First-principles data

* a-B–Si–Al–Mg–O (15.6 at.% B, 10.2 at.% Si, 7.8 at.% Al, 5.5 at.% Mg and 60.9 at.% O): r2SCAN+rVV10 (remark: a learned potential made the glass) mass per unit volume 2.440 g/cm3, Young's modulus (Y) 68.0 GPa, mean cation coordination number 3.81, mean bond length 1.656 Å, per-atom formation energy -2.84 eV/atom
* a-Hf–Lu–O–N (35.2 at.% Hf, 3.9 at.% Lu, 30.5 at.% O and 30.5 at.% N): r2SCAN with HSE06's shift (remark: a learned potential made the glass) theoretical Eg (Tauc) 3.29 eV, refractive index at 633 nm 2.469
* a-GeSeS (atomic ratio Ge:Se:S = 29:45.4:25.6): a learned potential density (d) 3.357 g/cm3, number density 31.04 atoms/nm³, average CN 2.584
* amorphous Ge34Ga24Se22Te20: r2SCAN with HSE06's shift (remark: a learned potential made the glass) refractive index at 1550 nm 3.871
* a-Si–B–O (20.1 at.% Si, 15.8 at.% B and 64 at.% O): r2SCAN+rVV10 (remark: a learned potential made the glass) mass per unit volume 2.056 g/cm3, Young's modulus (Y) 41.9 GPa, mean cation coordination number 3.56, mean bond length 1.524 Å, per-atom formation energy -2.79 eV/atom
* amorphous Ge16S84: HSE (remark: a learned potential made the glass) theoretical band gap (tail states excluded) 3.28 eV
* a-Si–Zr–O–N (34 at.% Si, 5.1 at.% Zr, 26.2 at.% O and 34.7 at.% N): r2SCAN+rVV10 (remark: a learned potential made the glass) mass per unit volume 3.238 g/cm3, Young's modulus (Y) 169 GPa, mean cation coordination number 4.26, mean bond length 1.787 Å, per-atom formation energy -1.88 eV/atom
* a-SiTe (atomic ratio Si:Te = 15:85): a learned potential density (d) 5.134 g/cm3, number density 27.44 atoms/nm³, average CN 2.518
* ZrTaWB metallic glass (atomic ratio Zr:Ta:W:B = 64:8:8:20): r²SCAN (remark: a learned potential made the glass) mass per unit volume 7.907 g/cm3, mean coordination number (MCN) 11.9, mean bond length 2.984 Å, per-atom formation energy -0.0438 eV/atom
* a-Ti–Bi–W–Zr–O (21.4 at.% Ti, 8.5 at.% Bi, 2.4 at.% W, 1.7 at.% Zr and 66 at.% O): r2SCAN+rVV10 (remark: a learned potential made the glass) mass per unit volume 5.607 g/cm3, Young's modulus (Y) 91.7 GPa, mean cation coordination number 5.70, mean bond length 2.053 Å, per-atom formation energy -2.81 eV/atom
* a-GeSiTeSe (atomic ratio Ge:Si:Te:Se = 11:6:39:44): r2SCAN with HSE06's shift (remark: a learned potential made the glass) refractive index at 1550 nm 3.137
* a-SiC₂.₂₂₆ (density 2.506 g/cm³): r2SCAN+rVV10 (remark: a learned potential made the glass) Young's modulus (Y) 214 GPa, mean coordination number (MCN) 3.48, mean bond length 1.769 Å, per-atom formation energy 0.517 eV/atom, pressure P -1.3 GPa